r²SCAN+rVV10 predicts that MeOH adsorbed on Ir(111), with a quarter layer of O in fcc hollows (2×2) (molecular adsorption, coverage 0.98 nm⁻²) has a min. d(O–Ir), adsorbate O to surface Ir of 2.20 Å, a minimum H···O distance of the O–H···O hydrogen bonds donated by the adsorbate of 2.15 Å, a largest Δd(C-O) on adsorption of 0.026 Å, a largest Δd(O-H) on adsorption of 0.011 Å and a largest Δd(C-H) on adsorption of -0.009 Å.